Simulation summary

When ZnAlON (Pca2₁, #29) is calculated with r2SCAN meta-GGA, the nearest neighbours (Al–O) is 1.82 Å, the nearest neighbours (Al–N) is 1.87 Å and the nearest neighbours (Zn–N) is 1.96 Å.

We ran r2SCAN+rVV10 on LaI₃ (Cmcm, #63) and found that its nearest neighbours (La–I) is 3.19 Å.

We ran r2SCAN meta-GGA on AgMg(SO₄)₂ (P2₁/c, #14) and found that its nearest neighbours (S–O) is 1.46 Å, its nearest neighbours (Mg–O) is 2.04 Å and its nearest neighbours (Ag–O) is 2.11 Å.

We ran r2SCAN+rVV10 on rock-salt CeAs and found that its nearest neighbours (Ce–As) is 3.03 Å.

When TlZr2(PO4)3 (R-3c) is calculated with r2SCAN meta-GGA, the nearest neighbours (P–O) is 1.53 Å, the nearest neighbours (Zr–O) is 2.07 Å and the nearest neighbours (Tl–O) is 2.93 Å.

We ran r2SCAN meta-GGA on Li₂PtH₂ (Immm, #71) and found that its nearest neighbours (Pt–H) is 1.65 Å and its nearest neighbours (Li–H) is 1.99 Å.

We ran r2SCAN+U on K₂NiF₆ (Fm3̄m, #225) and found that its nearest neighbours (Ni–F) is 1.78 Å and its nearest neighbours (K–F) is 2.85 Å.

We ran r2SCAN meta-GGA on RhSe₂ (Pnma, #62) and found that its nearest neighbours (Rh–Se) is 2.43 Å.

When BaMo₂O₅(SeO₃)₂ (Cmc2₁, #36) is calculated with r2SCAN meta-GGA, the nearest neighbours (Se–O) is 1.70 Å, the nearest neighbours (Mo–O) is 1.71 Å and the nearest neighbours (Ba–O) is 2.73 Å.

When Rb₂TiSi₃O₉ (P6₃/m, #176) is calculated with r2SCAN meta-GGA, the nearest neighbours (Si–O) is 1.60 Å, the nearest neighbours (Ti–O) is 1.95 Å and the nearest neighbours (Rb–O) is 2.94 Å.

We ran r2SCAN+rVV10 on Mg₂In₂Se₅ (P3̄m1, #164) and found that its nearest neighbours (In–Se) is 2.50 Å and its nearest neighbours (Mg–Se) is 2.68 Å.

We ran r2SCAN meta-GGA on Al(SO₄)(OH) (C2/c, #15) and found that its nearest neighbours (H–O) is 0.97 Å, its nearest neighbours (S–O) is 1.47 Å and its nearest neighbours (Al–O) is 1.85 Å.

When BiIn₃S₄ (Cc, #9) is calculated with r2SCAN+rVV10, the nearest neighbours (In–S) is 2.50 Å and the nearest neighbours (Bi–S) is 2.62 Å.

When HIO3 (P212121) is calculated with r2SCAN+rVV10, the nearest neighbours (H–O) is 1.00 Å and the nearest neighbours (I–O) is 1.80 Å.

When CaRuO₄ (I4₁/amd, #141) is calculated with r2SCAN meta-GGA, the nearest neighbours (Ru–O) is 1.77 Å and the nearest neighbours (Ca–O) is 2.37 Å.

We ran r2SCAN meta-GGA on LiPr₂(CN₂)₂F₃ (C2/c, #15) and found that its nearest neighbours (C–N) is 1.22 Å, its nearest neighbours (Li–F) is 1.97 Å and its nearest neighbours (Pr–F) is 2.37 Å.